Compound	Case	Method	Remark	Result
Si(100)-(2×1), with one NH2 and one H on each dimer, and every NH2 on the same side of the row	C atom (in C4F6; bonded to 2 F and C, and to N of the surface; one of 2 alike) of reacted hexafluorobutadiene (turned into C4H4F6N2 (with H4N2 from the slab, on Si)), coverage 0.85 per nm²	PBEsol ΔSCF on r2SCAN+rVV10 geometries	not checked against measurements; other products may be lower	C 1s core-electron binding energy shift (ΔCEBE) relative to C bound to 2 F and C in an isolated C₄F₆ molecule -1.60 eV
pristine p(2×2)-reconstructed Ge(100) with buckled dimers	C atom (bonded to 3 H and C; one of 2 alike) of intact adsorbed iPrOH, 0.78 nm⁻² coverage	r2SCAN ΔSCF on r2SCAN+rVV10 geometries	not checked against measurements	core-level C 1s binding-energy shift relative to C bonded to 3 H and C in gaseous iPrOH, a mean over 2 such atoms -0.82 eV; initial-state part of the C 1s shift (relative to C bonded to 3 H and C in gaseous iPrOH, a mean over 2 such atoms) 0.95 eV; final-state (screening) part of the C 1s shift (relative to C bonded to 3 H and C in gaseous iPrOH, a mean over 2 such atoms) -1.77 eV
bare monoclinic HfO2(-111)	C atom (bonded to 3 H and N; C-N 1.45 Å; one of 7 alike) of intact adsorbed Zr(NMe2)4, coverage 0.76 per nm²	r2SCAN ΔSCF on r2SCAN+rVV10 geometries	not checked against measurements	shift in C 1s binding energy from C bonded to 3 H and N in gas-phase Zr(NMe2)4 (mean over 8 atoms) -0.30 eV; initial-state part of the C 1s shift (relative to C bonded to 3 H and N in gaseous Zr(NMe2)4, a mean over 8 such atoms) 0.63 eV; final-state effect on the C 1s BE shift relative to C bonded to 3 H and N in gaseous Zr(NMe2)4, an average over 8 such atoms -0.93 eV
clean InP(110)	C atom (in C2H6Al; bonded to 3 H and Al; C-Al 1.95 Å) of the adsorbed product of the step AlMe3 → AlMe2* + Me*, 0.68 nm⁻² coverage	HSE06 ΔSCF on r2SCAN+rVV10 geometries	not checked against measurements; the product may have lower forms	chemical shift of the carbon 1s binding energy relative to carbon bound to 3 H and Al in vapour-phase trimethylaluminium -1.21 eV
α-cristobalite SiO₂ (101) with silanol number α_OH = 4.9 nm⁻² (single silanols)	C atom (in C5H5FeO3; bonded to H, O and 2 C; one of 2 alike) of the adsorbed product of the step O-Fe(C5H5)* + O3 → O-Fe(C5H5O3)* (earlier: FeCp2 binds at O-H and loses Cp as CpH), 0.61 nm⁻² coverage	PBEsol ΔSCF on r2SCAN+rVV10 geometries	not checked against measurements; the product may have lower forms; less sure, as electrons probably drifted into a level that the hole pulls down	core-level C 1s binding-energy shift (relative to C bonded to H, 2 C and Fe in gaseous FeCp2) 1.86 eV
(0001) face of SiC (4H polytype) bearing one OH per uppermost Si atom	C atom (in C6H18HfN3; bonded to 3 H and N; one of 6 alike) of the adsorbed product of the step O-H* + Hf(NMe2)4 → O-Hf(NMe2)3* + HNMe2, 1.02 nm⁻² coverage	PBEsol ΔSCF on r2SCAN+rVV10 geometries	not checked against measurements; an idealized termination; the product may have lower forms	core-level C 1s binding-energy shift relative to C bonded to 3 H and N in gaseous Hf(NMe2)4, a mean over 8 such atoms -0.92 eV
hydroxylated α-Al₂O₃(0001) surface with 15.3 bridging OH groups per nm²	C atom (in C2H5Al; bonded to 2 H and Al) of the adsorbed product of the step O-AlMe2* + O → O-AlMe(CH2)* + OH (earlier: AlMe3 monomer binds at O-H and loses Me as CH4), 0.73 nm⁻² coverage	r2SCAN ΔSCF on r2SCAN+rVV10 geometries	not checked against measurements; the product may have lower forms; less sure, as electrons probably drifted into a level that the hole pulls down; about the mean of a spin-split line	chemical shift of the carbon 1s binding energy relative to carbon bound to 3 H and Al in vapour-phase trimethylaluminium -1.45 eV; ΔE_FS(C 1s) vs. C(3 H, Al) in AlMe3(g) -1.07 eV
Mo(110) (clean surface)	C atom (bonded to 3 H and Al) of intact adsorbed AlHMe2, 0.89 nm⁻² coverage	r2SCAN ΔSCF on r2SCAN+rVV10 geometries	not checked against measurements; partly dissociated, with a bond stretched by over 18%; at best metastable, as a reacted form is lower	core-level C 1s binding-energy shift (relative to C bonded to 3 H and Al in gaseous AlHMe2, after adding the adsorbate-free surface's work function) -1.56 eV; initial-state part of the C 1s shift (relative to C bonded to 3 H and Al in gaseous AlHMe2, after adding the adsorbate-free surface's work function) 0.47 eV; final-state (screening) part of the C 1s shift (relative to C bonded to 3 H and Al in gaseous AlHMe2, after adding the adsorbate-free surface's work function) -2.03 eV
bare RuAl(110)	C atom (in C12H13Ru; bonded to H and 2 C, and to 2 Ru of the surface) of reacted (benzene)(1,3-cyclohexadiene)ruthenium (split into C12H13Ru (on Al and Ru) and H (on Ru)), coverage 1.00 per nm²	r2SCAN ΔSCF on r2SCAN+rVV10 geometries	not checked against measurements; other products may be lower	core-level C 1s binding-energy shift (relative to C bonded to H, 2 C and Ru in gaseous Ru(C6H6)(chd), a mean over 6 such atoms, after adding the adsorbate-free surface's work function) -0.88 eV; initial-state part of the C 1s shift (relative to C bonded to H, 2 C and Ru in gaseous Ru(C6H6)(chd), a mean over 6 such atoms, after adding the adsorbate-free surface's work function) 1.88 eV; final-state (screening) part of the C 1s shift (relative to C bonded to H, 2 C and Ru in gaseous Ru(C6H6)(chd), a mean over 6 such atoms, after adding the adsorbate-free surface's work function) -2.76 eV
bare amorphous InGaZnO4	C atom (in C2H6N; bonded to 3 H and N; one of 2 alike) of reacted ZrCp(NMe2)3 (split into C9H17N2Zr (on O and Zn) and C2H6N (on Ga)), coverage 0.86 per nm²	PBEsol ΔSCF on r2SCAN+rVV10 geometries	not checked against measurements; one small patch, and a learned potential made the glass; other products may be lower	C 1s XPS peak shift on the binding-energy scale, referenced to the C site bonded to 3 H and N in the gas-phase ZrCp(NMe2)3 precursor 0.16 eV
hydroxylated ZnO(101̄0) surface of wurtzite with 3.0 terminal OH, 3.0 bridging OH and 3.0 H₂O molecules per nm²	C atom (in C2H5S; bonded to 2 H, C and S) of reacted EtSH (split into C2H5S (on Zn) and H2O (with OH from the slab, with no bond to the surface)), 0.75 nm⁻² coverage	r2SCAN ΔSCF on r2SCAN+rVV10 geometries	not checked against measurements; other products may be lower	C 1s core-level shift vs. C bonded to 2 H, C and S in gas-phase EtSH -1.83 eV; initial-state part of the C 1s shift (relative to C bonded to 2 H, C and S in gaseous EtSH) -0.44 eV; final-state (screening) part of the C 1s shift (relative to C bonded to 2 H, C and S in gaseous EtSH) -1.39 eV
Ru(0001) (clean surface)	C atom (bonded to H, 2 C and Co, and to Ru of the surface; one of 4 alike) of intact adsorbed CoCp2, 0.99 nm⁻² coverage	r2SCAN ΔSCF on r2SCAN+rVV10 geometries	not checked against measurements; may be in another magnetic state	C 1s BE shift from C with 4 bonded H neighbors in CH₄ vapor (WF of the adsorbate-free surface added) -1.39 eV; C 1s binding-energy shift excluding final-state relaxation, with the pre-adsorption surface work function added (reference: C bonded to 4 H in gas-phase CH₄) 3.40 eV; final-state (FS) term of the C 1s CLS (ref. C bound to 4 H in CH₄ gas, adsorbate-free surface WF added) -4.79 eV
Ir(111) (clean surface)	C atom (bonded to H, C and Co, and to Ir of the surface) of intact adsorbed dicobalt hexacarbonyl tert-butylacetylene, 0.63 nm⁻² coverage	PBEsol ΔSCF on r2SCAN+rVV10 geometries	not checked against measurements; partly dissociated, with a bond stretched by over 18%; at best metastable, as a reacted form is lower	core-level C 1s binding-energy shift (relative to C bonded to H, C and 2 Co in gaseous CCTBA, after adding the adsorbate-free surface's work function) -1.08 eV
β-Si₃N₄(0001) slab terminated by 6.0 NH₂ and 6.0 NH per square nanometer of surface	C atom (in C8H21N3Ta; bonded to N and 3 C) of the adsorbed product of the step N-Ta(NtBu)(NEt2)2* + NH3 → N-Ta(NtBu)(NH2)(NEt2)* + HNEt2 (earlier: Ta(NtBu)(NEt2)3 binds at N-H and loses NEt2 as HNEt2), 0.67 nm⁻² coverage	r2SCAN ΔSCF on r2SCAN+rVV10 geometries	not checked against measurements; the product may have lower forms	core-level C 1s binding-energy shift (relative to C bonded to N and 3 C in gaseous Ta(NtBu)(NEt2)3) -0.65 eV; initial-state part of the C 1s shift (relative to C bonded to N and 3 C in gaseous Ta(NtBu)(NEt2)3) 0.01 eV; final-state (screening) part of the C 1s shift (relative to C bonded to N and 3 C in gaseous Ta(NtBu)(NEt2)3) -0.66 eV
(1̄11)-oriented monoclinic ZrO₂ after surface hydroxylation (4.5 × 10¹⁴ OH/cm² in bridging sites)	C atom (bonded to H and 2 C; one of 2 alike) of intact adsorbed pyrrole, 0.75 nm⁻² coverage	HSE06 ΔSCF on r2SCAN+rVV10 geometries	not checked against measurements	core-level C 1s binding-energy shift (relative to C bonded to H and 2 C in gaseous pyrrole) -0.76 eV
Ta(110) (clean surface)	C atom (bonded to H, N and C, and to Ta of the surface; C-N 1.40 Å, C-C 1.43 Å, C-surface Ta 2.27 Å) of intact adsorbed pyridine, 0.81 nm⁻² coverage	PBEsol ΔSCF on r2SCAN+rVV10 geometries	not checked against measurements	core-level C 1s binding-energy shift (relative to C bonded to H, N and C in gaseous pyridine, after adding the adsorbate-free surface's work function) -1.24 eV
nitrided SiO2 on 4H-SiC(11-20)	C atom (bonded to 4 Si at 1.86 to 1.89 Å; 2.2 Å from the defect's centre; 6.8 Å into the 4H-SiC from the interface) at interstitial H (charge -1; 6.8 Å into the 4H-SiC from the interface) in a stack	PBEsol ΔSCF on HSE06 geometries	atoms' shifts narrowly missed their lab check; one small model of the interface	C 1s XPS peak shift toward higher binding energy relative to the mean line inside defect-free 4H-SiC -0.65 eV; C 1s initial-state shift with respect to the average binding energy in the interior of the 4H-SiC without the defect -0.64 eV; final-state contribution to the C 1s core-level shift relative to the mean line inside defect-free 4H-SiC -0.01 eV
clean TiN(100)	C atom (in C4H10O3P; bonded to 2 H and 2 C; one of 2 alike) of reacted BuPO3H2 (split into C4H10O3P (on Ti) and H (on Ti)), 0.56 nm⁻² coverage	r2SCAN ΔSCF on r2SCAN+rVV10 geometries	not checked against measurements; other products may be lower; the hole is probably overscreened in this small cell; a charge-transfer final state, so the main line may lie higher	core-level C 1s binding-energy shift (relative to C bonded to 2 H and 2 C in gaseous BuPO3H2, a mean over 2 such atoms, after adding the adsorbate-free surface's work function) -1.76 eV; final-state (screening) part of the C 1s shift (relative to C bonded to 2 H and 2 C in gaseous BuPO3H2, a mean over 2 such atoms, after adding the adsorbate-free surface's work function) -0.81 eV
Pt(111) (clean surface)	C atom (in C9H15Pt; bonded to H, 2 C and Pt, and to Pt of the surface; one of 2 alike) of the adsorbed product of the step Pt(MeCp)Me3 → C9H15Pt* + H* (Pt(MeCp)Me3 dissociates at a C-H bond of the ring's methyl), 0.94 nm⁻² coverage	RPBE ΔSCF on r2SCAN+rVV10 geometries	not checked against measurements; the program warned about the relaxation's electronic state; the product may have lower forms	core-level C 1s binding-energy shift (relative to C bonded to H, 2 C and Pt in gaseous Pt(MeCp)Me3, C-C 1.43 Å, C-Pt 2.33 Å, after adding the adsorbate-free surface's work function) 0.09 eV